{"compound": "the reaction MoBr2* → MoBr* + Br* on Mo/N-terminated β-Mo2N(001)", "method": "rev-vdW-DF2", "breaking Mo-Br bond distance at the TS [Å]": 3.19, "absolute value of the transition-state imaginary frequency, frozen slab [1/cm]": 58, "net adsorbate charge at the transition state from Bader analysis [e]": -0.70, "E_ZPE(TS) − E_ZPE(IS) [eV]": -0.01}